| crystal | symmetry | theory | theoretical smallest direct gap [eV] |
|---|---|---|---|
| B7N3P3As | Imm2 | BEEF-vdW | 0.524 |